{"compound": "elementary step CH3C(CH)CHC(CH2)CH2* + O* → CH3C(C)CHC(CH2)CH2* + OH* on Ru(10-15)", "method": "harmonic transition-state theory on optB88-vdW//rev-vdW-DF2", "remark": "the same calculation in rev-vdW-DF2 missed its lab check on barriers", "log10 of the forward rate constant in s⁻¹ at 200 °C, per site at unit coverages": 1.9, "log10 of the forward rate constant in s⁻¹ at 300 °C, per site at unit coverages": 3.8, "log10 of the forward rate constant in s⁻¹ at 400 °C, per site at unit coverages": 5.2, "log10 of the backward rate constant in site⁻¹ s⁻¹ at 300 °C and unit coverages": 1.8}
{"compound": "reaction MoCp2* → Mo(cyclo[CCHCHCHCH])(Cp)* + H* on Mo(110)", "method": "harmonic transition-state theory on optB88-vdW//rev-vdW-DF2", "remark": "the same calculation in rev-vdW-DF2 missed its lab check on barriers", "log₁₀ of the forward rate constant kf (s⁻¹) at 200 °C": 4.9, "log₁₀ of the forward rate constant kf (s⁻¹) at 300 °C": 6.4, "log₁₀ of the forward rate constant kf (s⁻¹) at 400 °C": 7.4, "log10 of the backward rate constant in site⁻¹ s⁻¹ at 300 °C and unit coverages": -0.3}